HSE gives a N substitutional complexed with an Al substitutional in diamond-cubic germanium (total magnetic moment 0 μB for q = 0 and 1 μB for q = -1) (remark: one charge is never the lowest (negative U)) a transition level above valence band (0/-1) of 0.60 eV and a transition level below conduction band (0/-1) of 0.20 eV.
HSE06 + a hydrogenic model with r2SCAN's band mass predicts that Ba on Sb's site in rhombohedral Sb2Te3 in R-3m (remark: an unsure finite-size correction; spin-orbit coupling matters here, and is left out; this method missed its lab check) has a transition level above valence band (0/-1) of 0.00 eV and a transition level below conduction band (0/-1) of 0.47 eV.
r2SCAN+rVV10 on r2SCAN geometries predicts that an extra Ge atom in amorphous SiOₓ with x = 1.5 (averaged over the lowest-energy site in each cell) (remark: not checked against measurements; the glass is a bond-switching model; charge or spin leaves the guest in some cells) has a transition level above valence band (+1/0) of 0.39 eV.
HSE predicts that an extra W atom at an interstitial site inside free-standing monolayer WSi2N4 (remark: the same atoms are lower as another defect; such values missed their lab check) has a transition level above valence band (+1/0) of 0.50 eV, a transition level below conduction band (+1/0) of 2.13 eV, a transition level relative to the vacuum level (+1/0) of -4.98 eV, a transition level above valence band (0/-1) of 2.28 eV, a transition level below conduction band (0/-1) of 0.36 eV and a transition level relative to the vacuum level (0/-1) of -3.21 eV.
r2SCAN with HSE06 band edges gives substitutional Rh on the Ga site in Ga7AlAs8 (gallium aluminum arsenide) in F-43m (chemically ordered alloy, 4a site, 4 As neighbors, mean bond length 2.46 Å) (remark: spin-orbit coupling matters here, and is left out; less sure for a partly filled d or f shell) a transition level above valence band (+1/0) of 0.61 eV, a transition level below conduction band (+1/0) of 0.87 eV, a transition level above valence band (0/-1) of 0.86 eV and a transition level below conduction band (0/-1) of 0.62 eV.
r2SCAN with HSE06 band edges predicts that B on O's site in rhombohedral LaAlO3 in R-3c (remark: r2SCAN misplaces the host's 4f levels; an unsure finite-size correction; the host's gap may be too narrow) has a transition level above valence band (+5/+3) of 2.92 eV and a transition level below conduction band (+5/+3) of 2.40 eV.
HSE gives substitutional Pt on the Hf site in HfZrO4 (hafnium zirconate) in Cmmm (remark: spin-orbit coupling matters here, and is left out; less sure for a partly filled d or f shell; the host's gap may be too narrow) a transition level above valence band (+2/+1) of 0.32 eV, a transition level below conduction band (+2/+1) of 5.04 eV, a transition level above valence band (+1/0) of 0.83 eV, a transition level below conduction band (+1/0) of 4.53 eV, a transition level above valence band (-2/-4) of 3.97 eV and a transition level below conduction band (-2/-4) of 1.39 eV.
r2SCAN+rVV10 with HSE06 band edges gives interstitial Al in zinc-blende CdTe in F-43m (remark: a lower state may be missing; spin-orbit coupling matters here, and is left out; a charge may not be stable; the guest may have taken a host atom's site) a transition level above valence band (+3/+2) of 0.69 eV, a transition level below conduction band (+3/+2) of 0.88 eV, a transition level above valence band (+2/+1) of 0.80 eV and a transition level below conduction band (+2/+1) of 0.78 eV.
r²SCAN predicts that an extra W atom in organosilicate glass (SiCOH) with CH2 as a quarter of its bridges (averaged over the lowest-energy site in each cell) (remark: not checked against measurements; the glass is a bond-switching model; inside a band) has a transition level above valence band (+3/+2) of -0.58 eV.
HSE gives substitutional Ir on the Al site in In3AlAs4 (indium aluminum arsenide) in P-43m (chemically ordered alloy) (remark: spin-orbit coupling matters here, and is left out; less sure for a partly filled d or f shell) a transition level above valence band (+1/0) of 0.63 eV, a transition level below conduction band (+1/0) of 0.40 eV, a transition level above valence band (0/-1) of 0.92 eV and a transition level below conduction band (0/-1) of 0.12 eV.
DD-r2SCAN gives interstitial H complexed with a Pd substitutional in diamond cubic elemental silicon (minimum-energy configuration at every charge state) (remark: the spin is unsure) a transition level above valence band (0/-1) of 0.81 eV, a pressure coefficient of the transition level's height above the valence band (0/-1) of -6 meV/GPa and a pressure coefficient of the transition level's depth below the conduction band (0/-1) of -11 meV/GPa.
r²SCAN gives a Si-on-N antisite complexed with substitutional Mg on the Si site in beta-trisilicon tetranitride (minimum-energy configuration at every charge state) (remark: its two charges lie on unlike sites or axes; not checked against measurements) a transition level above valence band (+3/+1) of 1.55 eV, a pressure coefficient of the transition level's height above the valence band (+3/+1) of 5 meV/GPa and a pressure coefficient of the transition level's depth below the conduction band (+3/+1) of 9 meV/GPa.
DD-r2SCAN predicts that substitutional N on the O site complexed with substitutional Cl on the O site in α-aluminum(III) oxide (minimum-energy configuration at every charge state) (remark: its two charges lie on unlike sites or axes; not checked against measurements) has a transition level above valence band (+1/0) of 3.85 eV, a pressure coefficient of the transition level's height above the valence band (+1/0) of 1 meV/GPa and a pressure coefficient of the transition level's depth below the conduction band (+1/0) of 49 meV/GPa.
DD-RSH-CAM gives substitutional Ni on the Hf site in hafnon (hafnium(IV) silicate) (remark: less sure for a partly filled d or f shell; a charge may not be stable; this method missed its lab check) a transition level above valence band (-2/-3) of 8.72 eV and a transition level below conduction band (-2/-3) of 0.17 eV.
r2SCAN+rVV10 on r2SCAN geometries gives an excess Tl atom in non-crystalline Al2O3 (averaged over the lowest-energy site in each cell) (remark: not checked against measurements; a learned potential made the glass) a transition level above valence band (+3/+1) of 0.15 eV.
HSE gives substitutional Sn on the S site in Ge4SSe3 in P-1 (chemically ordered alloy) (remark: a charge may not be stable) a transition level above valence band (+4/+2) of 0.23 eV and a transition level below conduction band (+4/+2) of 1.24 eV.